Calculated properties

GdMoB4 (Pbam, no. 55) by r2SCAN meta-GGA (remark: the magnetic order is undecided) → total magnetic moment per atom 1.17 Bohr magnetons per atom
thorium hexaboride (110) surface (Pm-3m, no. 221) by r2SCAN meta-GGA → surface formation energy 1.67 J/m2
ScZn2 (P63/mmc) by r2SCAN meta-GGA → modulus of elasticity in shear 60 GPa, modulus of elasticity 147 GPa
GaSiO3 (C2/c, no. 15) by r2SCAN meta-GGA → E_f -2.32 eV per atom